Simulation summary

At the DFT-r2SCAN level, MgGaAlS4 [Imma] shows a mean Bader charge on magnesium atoms of 1.70 e, a mean Bader charge on gallium atoms of 1.36 e, a mean Bader charge on aluminum atoms of 2.36 e and a mean Bader charge on sulfur atoms of -1.36 e.

At the DFT-r2SCAN level, EuTiO3Br [C2/m] shows a net spin moment of 1.0 Bohr magnetons per atom.

At the r2SCAN+rVV10 level, KLiPa2Se5 (potassium lithium protactinium selenide) [I4/mcm] shows a net spin moment of 0.2 Bohr magnetons per atom.

At the r2SCAN+rVV10 level, La4Zn3Sb8 (lanthanum zinc antimonide) [I-42m] shows an interband imaginary permittivity ε″ at 3 eV of 18 and an interband imaginary permittivity ε″ at 5 eV of 8.9.

According to r2SCAN+rVV10, C8H20Cu4N2O18P4 [P-1] has an elastic stiffness C24 of -29.3 GPa, an elastic stiffness C25 of -1.5 GPa, an elastic stiffness C26 of -5.2 GPa, an elastic stiffness C34 of -15.0 GPa, an elastic stiffness C35 of -1.0 GPa and an elastic stiffness C36 of -2.9 GPa.

According to DFT-r2SCAN, WCrB [Pmma] has a Drude plasma energy ħΩ_p of 2.60 eV, a vF,rms of 2.64 ×10⁵ m/s, a ρλ of 21.4 ×10⁻¹⁶ Ω m², a minimum plasma frequency of 2.04 eV, an ωp,max of 3.04 eV and a ρλ along the most favorable axis of 16.9 ×10⁻¹⁶ Ω m².

At the DFT-r2SCAN level, the Ru-Hf-Ga compound Ru2HfGa [P4/mmm] shows a computed band gap of 0.0 eV.

According to DFT-r2SCAN, TaTeO5 [P1] has an average volume per atom of 12 Å^3/atom.

At the DFT-r2SCAN level, HfZrO4 (hafnium zirconium oxide) [P4/nbm] shows a hafnium 5d occupation number per atom of 1.6, a centre of gravity of the occupied Hf 5d states with respect to the top of the valence band of -3.30 eV, a zirconium 4d occupation number per atom of 1.7, a centre of gravity of the occupied Zr 4d states with respect to the top of the valence band of -3.15 eV, an oxygen 2p occupation number per atom of 4.9 and a centre of gravity of the occupied O 2p states with respect to the top of the valence band of -2.19 eV.

According to DFT-r2SCAN, Ag3Sn5P6 [I-43m] has an energy above the convex hull of 19 meV per atom, an E_coh per atom of 3.27 eV per atom, a ρ of 5.62 g/cm³ and a formation energy with SOC of -0.037 eV per atom.

According to DFT-r2SCAN, Ti2FePdSb2 (titanium iron palladium antimonide) [I-42d] has a Vzz(Ti) of -1.74 ×10²¹ V/m², a quadrupole asymmetry parameter for titanium of 0.82, a magnitude of CQ(Ti) of 10.4 MHz, a highest-frequency Ti NQR line of 2.06 MHz, a Vzz(Fe) of 0.50 ×10²¹ V/m² and a quadrupole asymmetry parameter for iron of 0.00.

According to r2SCAN+U, K3Mn2Cl2F5 [I4/mmm] has an average volume per atom of 18 Å^3/atom.